Computed values

Crystal	Space group	Case	Method	Remark	Result
clean Cu(111) surface	-	tetrakis(ethylmethylamido)hafnium adsorbed on a full inhibitor layer of ethanol (bound by EtOH → C2H5O* + ½ H2; 4.7 per nm²), less one molecule per cell,, 1.48 nm² surface unit cell	transition-state theory on r²SCAN+rVV10	not checked against measurements; with estimated vibrations	Arrhenius activation energy of molecular desorption (250 °C) 0.85 eV; log10 of the prefactor of molecular desorption in s⁻¹ (250 °C) 20.4; log10 of the rate constant of molecular desorption in s⁻¹ (150 °C) 10.3; log10 of the rate constant of molecular desorption in s⁻¹ (250 °C) 12.3
the gas-phase reaction MoCp2Cl2 → MoCp2Cl + Cl	-	-	r²SCAN-D4//PBE0-D3(BJ)	not checked against measurements	reaction enthalpy at 298 K 288.5 kJ/mol
wurtzite gallium nitride	P6_3mc	H at an interstitial site paired with a Ge-on-Ga substitution (H_i–Ge_Ga), μ_tot(q = +1) = 1 μB, μ_tot(q = 0) = 0 μB, q = +1 in a metastable atomic configuration	r²SCAN + one-dimensional multiphonon theory with HSE06 coupling	one charge is never the lowest (negative U); the pair isn't bound at some charges; such values missed their lab check badly, and real capture can be far faster	direct multiphonon capture cross-section at 300 K (electron capture at charge +1) 1.2e-13 cm²; direct multiphonon capture cross-section at 300 K (hole capture at charge 0) 1.2e-16 cm²
amorphous SiO2 surface with a coverage of 4.1 OH/nm²	-	etch step (*O)SiF3 + H2(g) → *OH + SiHF3(g) (H2 breaking the last Si-O back bond; once the site has reacted with 2 HF), reaction site: Si, initial bonds to F: 1.56, 1.57 and 1.57 Å, to O: 1.60 Å, bond broken: 1.60 Å, cell area: 1.45 nm²	RPBE//r²SCAN+rVV10	not checked against measurements; one patch of a glass that a learned potential made; one site of one small amorphous model; the surface is metastable, as it has a lower form	adsorption energy before reaction (negative if bound) 0.02 eV; reaction energy (from the separated reactants to the separated products) 0.77 eV; reaction energy (from the separated reactants to the separated products, at the best site found) 0.62 eV; reaction energy (from the separated reactants to the adsorbed products, before desorption) 0.75 eV
gas-phase dissociative ionization e⁻ + ReO2(OMe) → ReO2⁺ + OCH3 + 2 e⁻	-	-	PBE0-D3(BJ)//ωB97X-D3(BJ)	not checked against measurements; a ground state's spin is unsure	thermochemical threshold energy at 0 K 13.92 eV
the gas-phase reaction SiMe3(OSiH3) → SiMe2(OSiH3) + Me	-	-	ωB97M(2)//PBE0-D3(BJ)	-	bond dissociation enthalpy at 298 K 399.5 kJ/mol
surface step NH3* + I* → NH2* + HI* on the (111) face of rhodium	-	-	rev-vdW-DF2	not checked against measurements	reaction energy (each species adsorbed separately) 2.16 eV
electron-induced heterolytic dissociation InH3(NH3) → InH3⁻ + NH3⁺ in the gas phase	-	-	B2GP-PLYP-D3(BJ)//ωB97X-D3(BJ)	not checked against measurements	thermochemical threshold energy at 0 K 10.30 eV
amorphous In-Ga-Zn oxide (In:Ga:Zn = 1:1:4)	-	Ga atom (neighbours O at 1.84, 1.84 and 1.84 Å; H at 1.65 Å; nearest metal Zn at 3.09 Å; 1.65 Å from the defect) at an O vacancy holding one H (charge -1; as H on metal; the missing O was bonded to 2 Ga and 1 Zn; nearest metals Ga at 1.8 Å, Zn at 1.9 Å, Ga at 2.7 Å, Ga at 3.1 Å and Ga at 3.4 Å)	LAK on r²SCAN geometries	such values missed their lab check; a learned potential made the glass; it may ionize in a larger cell; metals trap two of the electrons, and in HSE06 such forms are almost never as stable as charge +1	quadrupole coupling C_Q of ⁷¹Ga 13.1 MHz; field-gradient asymmetry η 0.84
H-passivated InP(001) with a 2×2 reconstruction	-	neutral Te atom on P's site, one hydrogen atom per dimer, 1.39 nm² surface cell	r²SCAN+rVV10	includes a rearrangement of the surface	mean length of the Te atom's bonds to the host (in the top atomic layer (a covered site)) 2.91 Å
the Σ11 (332)[1-10] symmetric tilt grain boundary in fcc Ag	-	-	r²SCAN	-	shortest Ag-Ag distance 2.71 Å
the gas-phase reaction Nb(NMe2)5 + H2O → Nb(NMe2)4(OH) + HNMe2	-	-	transition-state theory on ωB97M-V//PBE0-D3(BJ)	not checked against measurements; the reactants first form a complex; the barrier from the reactants' complex may be much higher	log10 of the rate per molecule in s⁻¹ under 100 Pa of the co-reactant (200 °C) 2.3; log10 of the rate per molecule in s⁻¹ under 100 Pa of the co-reactant (300 °C) 2.2; log10 of the rate per molecule in s⁻¹ under 100 Pa of the co-reactant (400 °C) 2.1
bare WC(0001), ending in W	-	reaction SiMe3(NMe2) → SiMe3* + NMe2* (SiMe3(NMe2) = (dimethylamino)trimethylsilane), 0.88 nm² periodic slab, gas held at 10 Pa	transition-state theory on optB88-vdW//r²SCAN+rVV10	r2SCAN+rVV10 missed its lab check on sticking probabilities; a higher saddle may lie on the way; a lower, reacted state exists; an unconfirmed saddle; crowded by its periodic images; with estimated vibrations	log10 of the net rate per site in s⁻¹, ignoring competing reactions (150 °C) 1.3; log10 of the net rate per site in s⁻¹, ignoring competing reactions (250 °C) 0.2; log10 of the net rate per site in s⁻¹, ignoring competing reactions (350 °C) -0.8; log10 of the net rate per site in s⁻¹, ignoring competing reactions (450 °C) -2.7
pristine C54-TiSi2(001)	-	reaction SiMe3(NMe2) → SiMe3* + NMe2* (with further changes of bonds; SiMe3(NMe2) = (dimethylamino)trimethylsilane), 1.57 nm² periodic slab, gas held at 10 Pa	transition-state theory on r²SCAN+rVV10	this method missed its lab check on sticking probabilities; includes a rearrangement of the surface; other bonds change too; the product can fall back, so it assumes a further step that takes 1 s; the slab has a lower form	log10 of the net rate per site in s⁻¹, ignoring competing reactions (150 °C) -2.6; log10 of the net rate per site in s⁻¹, ignoring competing reactions (250 °C) -2.8; log10 of the net rate per site in s⁻¹, ignoring competing reactions (350 °C) -3.9; log10 of the net rate per site in s⁻¹, ignoring competing reactions (450 °C) -5.4
bare TiN(100)	-	O atom (bonded to O, and to Ti of the surface; one of 2 alike) of intact adsorbed O2, coverage 0.86 per nm²	r²SCAN ΔSCF on r²SCAN+rVV10 geometries	not checked against measurements	core-level O 1s binding-energy shift (relative to O bonded to 2 H in gaseous H2O, after adding the adsorbate-free surface's work function) -6.08 eV; initial-state part of the O 1s shift (relative to O bonded to 2 H in gaseous H2O, after adding the adsorbate-free surface's work function) -0.37 eV; final-state (screening) part of the O 1s shift (relative to O bonded to 2 H in gaseous H2O, after adding the adsorbate-free surface's work function) -5.71 eV
bare TiN(100) versus amorphous Al2O3 with 7.2 OH per nm²	-	initial uptake of WF6 with no inhibitor, precursor at 10 Pa	transition-state theory on r²SCAN+rVV10 (no better than guessing on published processes)	this method missed its lab check on sticking probabilities; first steps on ideal surfaces, not a film's selectivity; one patch of a glass that a learned potential made; the slab has a lower form; this approach missed its lab check on selectivity; uptake on Al2O3 may be too high; uptake on TiN(100) may be too high	log10 of the uptake rate on TiN(100) over that on Al2O3 (250 °C) 0.0; log10 of the uptake rate on TiN(100) over that on Al2O3 (400 °C) 0.3; log10 of the uptake rate on TiN(100) over that on Al2O3 (550 °C) 0.8
the reaction BHBr2* → BHBr* + Br* on W(110)	-	-	harmonic transition-state theory on optB88-vdW//rev-vdW-DF2	the same calculation in rev-vdW-DF2 missed its lab check on barriers	log10 of the forward rate constant in s⁻¹ (200 °C) 12.0; log10 of the forward rate constant in s⁻¹ (300 °C) 12.2; log10 of the forward rate constant in s⁻¹ (400 °C) 12.2; log10 of the backward rate constant in s⁻¹ (300 °C, per site at unit coverages) 2.4; log10 of the reaction probability per collision from the gas (300 °C) 0.0
(11-23) symmetric tilt grain boundary about the [1-100] axis in hcp Ti	-	-	PBEsol + Landauer transport	the same calculation in r2SCAN missed its lab check; may depend on the cell's size; its magnetic state is unsure	specific resistance 4.47 fΩ m²; mean electron reflection probability 74.8 %; Landauer conductance per area 0.1672 ×10¹⁵ S/m²
H-covered diamond(111)	-	neutral Sn atom on C's site, 0.88 nm² surface cell	r²SCAN+rVV10	includes a rearrangement of the surface; charges from the smooth valence density	Bader charge of the Sn atom (in the top atomic layer) 1.45 e; Bader charge of the Sn atom (in the second atomic layer) 1.50 e; Bader charge of the Sn atom (in the third atomic layer) 1.70 e; Bader charge of the Sn atom (in the fourth atomic layer) 1.68 e
amorphous In-Ga mixed oxide with a molar In-to-Ga ratio of 3:1	-	O atom (bonded to 3 In at 2.07 to 2.26 Å), quenched structure 2, no defects	LAK on r²SCAN geometries	such values missed their lab check; a learned potential made the glass	quadrupole coupling C_Q of ¹⁷O 2.30 MHz
fluorinated (-111) facet of m-ZrO2 (θ_F = 18.0 nm⁻²)	-	surface Zr atom (bonded to 3 F and 4 O; 2.7 Å below the surface's top heavy atom; one of 3 alike)	r²SCAN ΔSCF on r²SCAN+rVV10 geometries	its lab check passed, but had no case like this; the surface is metastable, as it has a lower form; its calibration, in a metal, may not carry over; less sure for a transition metal in a compound	core-level Zr 3d5/2 binding energy (from the vacuum level, calibrated to one measured line) 189.72 eV
bare monoclinic HfO2(-111)	-	reaction MoF6 → MoF5* + F* (dissociative adsorption), surface cell area 1.31 nm²	HSE06-D3(BJ)//r²SCAN+rVV10	not checked against measurements; a further reaction gives a lower product	reaction energy (from the separated reactants to the product) -3.38 eV
formation of the MoCl3⁺/H⁻ ion pair in electron collisions with free MoHCl3 molecules	-	-	CCSD(T)//ωB97X-D3(BJ)	not checked against measurements	thermochemical threshold energy at 0 K 10.66 eV
AlMe2(OiPr) adsorbed on Ge(100)-(2×1), with one H on each dimer atom	-	molecular adsorption, coverage 0.78 nm⁻²	HSE06-D3//r²SCAN+rVV10	not checked against measurements; counts from the monomer, though the vapour can be largely dimers; at best metastable, as a reacted form is lower in r2SCAN+rVV10	adsorption energy (negative if bound) -0.76 eV
bare NiAl(110)	-	C atom (bonded to 3 H and C; one of 4 alike) of intact adsorbed SiH3(NiPr2), coverage 1.08 per nm²	r²SCAN ΔSCF on r²SCAN+rVV10 geometries	not checked against measurements; partly dissociated, with a bond stretched by over 18%	initial-state part of the C 1s shift (relative to C bonded to 3 H and C in gaseous SiH3(NiPr2), after adding the adsorbate-free surface's work function) 0.82 eV
one Nb atom filling a single Ru vacancy 4.3 Å beneath the Al-terminated (100) facet of RuAl	-	-	RPBE on rescaled rev-vdW-DF2 geometries	the same calculation in rev-vdW-DF2 missed its lab check on pure metals	substitution energy (Nb taken from solid Nb, Ru returned to solid Ru) 0.47 eV
body-centered tetragonal niobium dioxide	I4_1/a	H-on-O substitution (H_O), 16f site, 3-fold Nb coordination, ⟨d⟩ = 2.04 Å	DD-RSH-CAM	may be too shallow; a charge may not be stable; this method missed its lab check on levels	zero phonon line (hole capture at charge 0) 1.12 eV; relaxation energy (hole capture at charge 0) 0.54 eV; mean phonon energy (hole capture at charge 0) 67 meV; lower bound on the Huang Rhys factor (hole capture at charge 0) 8.0; classical barrier to nonradiative capture (hole capture at charge 0) 0.16 eV; emission peak if radiative (hole capture at charge 0) 0.58 eV
gas-phase reaction InMe2Cl + H2O → InMeCl(OH) + CH4	-	-	ωB97M(2)//PBE0-D3(BJ)	not checked against measurements; the barrier from the reactants' complex may be much higher	activation enthalpy at 298 K (one step, from separated reactants) 59.7 kJ/mol
aluminum nitride (AlN)	P6_3mc	wurtzite, uniaxial compression along [0001], all other stress components relaxed	r²SCAN	-	transverse strain (perpendicular to the load and to [2-1-10], at 9% compressive strain) 2.5 %; transverse strain (perpendicular to the load and to [2-1-10], at 9.5% compressive strain) 2.7 %; transverse strain (perpendicular to the load and to [2-1-10], at 10% compressive strain) 2.9 %
CH4N2S in aqueous solution	-	singlet; ligand, in any protonation state: thiourea	ωB97M-V/SMD//B3LYP-D4 with no outer waters	-	HOMO energy -8.419 eV; LUMO energy (may be a diffuse state) 1.038 eV; continuum solvation energy -62.2 kJ/mol; dipole moment 8.15 D
C-on-S substitutional defect in suspended monolayer 2H-WS2 subjected to 2% equibiaxial tension	-	-	HSE06	such sites, shapes and spins missed their lab check	net spin moment (charge 0) 0.0 μB; distance from the C atom to its nearest neighbour, W (charge 0) 2.03 Å; Bader charge of the C atom (charge 0) -1.03 e; net spin moment (charge -1) 1 μB; distance from the C atom to its nearest neighbour, W (charge -1) 2.06 Å; Bader charge of the C atom (charge -1) -1.09 e
amorphous Al2O3 with 7.2 F atoms/nm²	-	C atom (bonded to H and 2 C) of intact adsorbed acetylacetone (enol), at a coverage of 0.90/nm²	r²SCAN ΔSCF on r²SCAN+rVV10 geometries	its lab check passed, but had no case like this; one small patch, and a learned potential made the glass; the surface is metastable, as it has a lower form	core-level C 1s binding energy (from the vacuum level of the adsorbate-free surface, calibrated to one measured line) 291.15 eV